Formula, Space group, Method, Remark, Formation enthalpy [eV per atom]
cubic CoCdCr4O8, "F-43m, cubic", DFT-LDA, not the ground state; doubtful: it includes the strain energy of another functional's geometry, -1.76
trigonal Ni3AgInBi, "P3m1, trigonal", PET-OMat-S (machine-learned potential), -, 0.10